formula  symmetry  system  theory  remark  result
SrBe3O4  P-62c  at 600 K  r2SCAN  -  lattice thermal conductivity (a) 5.7 W/(m K); lattice thermal conductivity (b) 5.7 W/(m K); lattice thermal conductivity (c) 4.8 W/(m K)
tin monoxide  No. 31  600 K  r²SCAN+rVV10  -  lattice thermal conductivity (a) 13 W/(m K); lattice thermal conductivity (b) 1.8 W/(m K); lattice thermal conductivity (c) 3.5 W/(m K)
barium silver tantalum oxide (Ba2AgTaO6)  No. 225  600 K  r2SCAN  -  lattice thermal conductivity 2.4 W/(m K); isotopically pure lattice thermal conductivity 2.4 W/(m K); lattice thermal conductivity in 100 nm grains 2.1 W/(m K); lattice thermal diffusivity 0.85 mm²/s; isochoric heat capacity 2.78 MJ/(m³ K); heat capacity weighted anharmonic linewidth percent of frequency 6.5
magnesium zinc oxide (Mg2ZnO3)  No. 36  600 K  r2SCAN  -  lattice thermal conductivity 13 W/(m K); isotopically pure lattice thermal conductivity 14 W/(m K); lattice thermal conductivity in 100 nm grains 8.7 W/(m K); lattice thermal diffusivity 4.1 mm²/s; isochoric heat capacity 3.24 MJ/(m³ K); heat capacity weighted anharmonic linewidth percent of frequency 1.7
monoclinic wolframite scandium niobate  -  600 K  r2SCAN  -  lattice thermal conductivity (a) 4.6 W/(m K); lattice thermal conductivity (b) 3.1 W/(m K); lattice thermal conductivity (c) 5.4 W/(m K)
lutetium arsenate  No. 141  600 K  r2SCAN  -  lattice thermal conductivity (a) 4.8 W/(m K); lattice thermal conductivity (b) 4.8 W/(m K); lattice thermal conductivity (c) 6.0 W/(m K)
NaP4N7  No. 15  300 K  r2SCAN  -  lattice thermal conductivity 20 W/(m K); isotopically pure lattice thermal conductivity 20 W/(m K); lattice thermal conductivity in 100 nm grains 10 W/(m K); lattice thermal diffusivity 9.2 mm²/s; isochoric heat capacity 2.13 MJ/(m³ K); heat capacity weighted anharmonic linewidth percent of frequency 0.84
Zr3Ge  P42/n  at 600 K  r2SCAN  metallic, and in good metals electrons carry most of the heat; the lattice part leaves out scattering by electrons, so may be too high  lattice thermal conductivity 2.3 W/(m K); isotopically pure lattice thermal conductivity 2.3 W/(m K); lattice thermal conductivity in 100 nm grains 1.8 W/(m K); lattice thermal diffusivity 1.2 mm²/s; isochoric heat capacity 1.94 MJ/(m³ K); heat capacity weighted anharmonic linewidth percent of frequency 1.3